Calculated properties

0.25 ML O(hcp)/Ru(0001)-(2×2), surface Ru atom (bonded to O and 9 Ru, and to Br of the adsorbate; 1.1 Å below the adsorbate-free surface's top heavy atom; one of 5 alike) beside reacted Br2 (split into 2 × Br (on Ru)), surface concentration Γ = 0.99 nm⁻² / RPBE ΔSCF on r2SCAN+rVV10 geometries (remark: other products may be lower) / Ru 3d5/2 core-level binding energy (CLBE, Fermi-level reference, aligned to one measured peak): 280.19 eV / Ru 3d5/2 chemical shift referenced to the substrate's own Ru 3d5/2 line: 0.20 eV